[DFT-PBEsol] hydroxylated α-quartz SiO2(10-10) with 7.6 vicinal Si–OH per nm², band of the O-H stretch of hydrogen-bonded OH bonded to Hf and Si (the lower in wavenumber of 2 such; one mode per cell) at the reacting site after the step O-H* + HfCl4 → O-HfCl3* + HCl, simulation cell of 1.3 nm² (remark: not checked against measurements; the product may have lower forms): IIR per cell (E ⊥ surface) = 4.9 km/mol
[DFT-PBEsol] hydroxylated monoclinic HfO2(-111), with 2.3 terminal OH and 2.3 bridging OH per nm², band of the symmetric C-H stretch of CH2 bonded to C and Si (one mode per cell) at the reacting site after the step O-H* + Si(nPr)Cl3 → O-Si(nPr)Cl2* + HCl, 1.3 nm² cell (remark: not checked against measurements; the product may have lower forms; rough, from few k-points): sum of the two in-plane components of the infrared intensity per cell = 2.8 km/mol
[DFT-PBEsol] β-Si3N4(0001) with 6.0 NH2 and 6.0 NH per nm², band of the Si-N stretch of NH2 bonded to Hf and Si (4 modes per cell) at the reacting site after the step N-HfCl3* + N2H4 → N-HfCl2(NHNH2)* + HCl (earlier: HfCl4 binds at N-H and loses Cl as HCl), 1.5 nm² cell (remark: not checked against measurements; the product may have lower forms; rough, from few k-points): sum of the two in-plane components of the infrared intensity per cell = 1000 km/mol
[r²SCAN+rVV10] bare molybdenum (110) substrate, band of the antisymmetric C-H stretch of CH3 bonded to Mo and Si (2 modes per cell) at the reacting site before the step Cl* + SiMe3* → SiMe3Cl (earlier: SiMe3Cl dissociates at its bond to Cl), simulation cell of 1.1 nm² (remark: not checked against measurements): IIR per cell (E ⊥ surface) = 0.0 km/mol
[DFT-PBEsol] Ir(111), with a quarter layer of O in fcc hollows (2×2), band of the bend of CH bonded to two C and Ru (mixed with the C-C stretch of CH bonded to two C and Ru; C-C stretch of CH2 bonded to two C; the highest in wavenumber of 6 such; one mode per cell) at the reacting site after the step Ru(EtCp)2 → C14H17Ru* + H* (Ru(EtCp)2 dissociates at a C-H bond of an ethyl's CH3), 1.0 nm² cell (remark: not checked against measurements; the product may have lower forms): IIR per cell (E ⊥ surface) = 0.6 km/mol
[r²SCAN+rVV10] Ru(0001), with a quarter layer of O in hcp hollows (2×2), band of the umbrella of CH3 bonded to N (mixed with the antisymmetric deformation of CH3 bonded to N; 7 modes per cell) at the reacting site after the step Hf(NMe2)4 → Hf(NMe2)3* + NMe2*, 1.0 nm² cell (remark: not checked against measurements; the product may have lower forms): IIR per cell (E ⊥ surface) = 1.3 km/mol
[DFT-PBEsol] Si(100)-(2×1):H with one H bonded to each Si of every dimer, band of the C-H stretch of CH2 bonded to C and N (the 2nd highest in wavenumber of 4 such; 3 modes per cell) at the reacting site after the step Si-H* + Hf(NEt2)4 → Si-Hf(NEt2)3* + HNEt2, simulation cell of 1.2 nm² (remark: not checked against measurements; the product may have lower forms): IIR per cell (E ⊥ surface) = 33 km/mol
[rev-vdW-DF2] a-InGaZnO4 terminated by OH at an areal density of 6.9 nm⁻², band of the bend of OH bonded to Ga and W (the higher in wavenumber of 2 such; one mode per cell) at the reacting site before the step O-H* + O-WF5* → (O)2WF4* + HF (earlier: WF6 binds at O-H and loses F as HF), simulation cell of 1.2 nm² (remark: not checked against measurements; one small patch, and a learned potential made the glass): IIR per cell (E ⊥ surface) = 15 km/mol
[DFT-PBEsol] bare β-Ga2O3(010), band of the Hf-O stretch of O bonded to Ga and Hf (mixed with the Ga-O stretch of O bonded to Ga and Hf; one mode per cell) at the reacting site after the step HfCl4 → HfCl3* + Cl*, 1.4 nm² cell (remark: not checked against measurements; other bonds also changed, which the equation doesn't show; the product may have lower forms): IIR per cell (E ⊥ surface) = 70 km/mol
[r²SCAN+rVV10] TiN(111) with 1 ML O in the next-layer N positions and H on one third of the O, band of the O-H stretch of hydrogen-bonded OH bonded to three Ti (the lower in wavenumber of 2 such; one mode per cell) at the reacting site after the step O-H* + MoO2Cl2 → O-MoO2Cl* + HCl, simulation cell of 0.9 nm² (remark: not checked against measurements; an idealized termination; the product may have lower forms): IIR per cell (E ⊥ surface) = 8.2 km/mol
[DFT-PBEsol] bare W(110), band of the Mo-C stretch of C bonded to Mo and O (mixed with the skeletal bend at C bonded to Mo and O; 2 modes per cell) at the reacting site after the step Mo(CO)6 → Mo(CO)5* + CO*, 1.1 nm² cell (remark: not checked against measurements; the product may have lower forms): IIR per cell (E ⊥ surface) = 2.5 km/mol
[rev-vdW-DF2] H-passivated Si0.5Ge0.5(100)-2×1 surface with one H atom per dimer atom, band of the wag of CH2 bonded to C and N (3 modes per cell) at the reacting site after the step Si-H* + Hf(NEtMe)4 → Si-Hf(NEtMe)3* + HNEtMe, simulation cell of 1.2 nm² (remark: not checked against measurements; one random arrangement of the alloy; the product may have lower forms): IIR per cell (E ⊥ surface) = 6.6 km/mol
[DFT-PBEsol] La2O3(0001) (hexagonal, hydroxylated, 10.0 OH/nm²), band of the O-H stretch of OH bonded to Hf and La (one mode per cell) at the reacting site after the step O-HfCl3* + H2O → O-HfCl2(OH)* + HCl (earlier: HfCl4 binds at O-H and loses Cl as HCl), simulation cell of 1.2 nm² (remark: not checked against measurements; one of several forms of this termination; the product may have lower forms): IIR per cell (E ⊥ surface) = 6.9 km/mol
[DFT-PBEsol] bare (-111) surface of monoclinic ZrO2, band of the antisymmetric Si-C stretch of CH3 bonded to Si (mixed with the rock of CH3 bonded to Si; 2 modes per cell) at the reacting site after the step SiMe3(NMe2) → SiMe3* + NMe2*, simulation cell of 1.3 nm² (remark: not checked against measurements; the product may have lower forms; rough, from few k-points): sum of the two in-plane components of the infrared intensity per cell = 3.8 km/mol
[r²SCAN+rVV10] Ge(100)-(2×1):H with one H bonded to each Ge of every dimer, band of the bend of GeH bonded to three Ge (2 modes per cell) at the reacting site before the step Ge-H* + Hf(NEtMe)4 → Ge-NEtMe* + HfH(NEtMe)3, simulation cell of 1.3 nm² (remark: not checked against measurements): IIR per cell (E ⊥ surface) = 0.3 km/mol